Al₃IrMg₂ in #166, manganese dopant on an iridium site (MnIr), 1 of 8 replaced by DFT (r2SCAN) → lattice constant a 5.274 Å, lattice constant c 12.46 Å, mean distance from the doped site to its 6 nearest neighbours 2.582 Å, change in volume per atom 0.502 %
KO₂Sc in #194, phosphorus dopant on an oxygen site (PO), 1 of 16 replaced by DFT (PBEsol) → net spin moment of the cell 1 μB, largest spin moment on one atom 0.484 μB
BaRuP in P4/nmm, (100) surface, 4.0 Å film by DFT (PBEsol) → work function 3.54 eV
(001) orthorhombic nickel diselenide surface, 5.4 Å slab by DFT (LDA) → density of states within about 0.2 eV of the Fermi level 0.579 states/eV per atom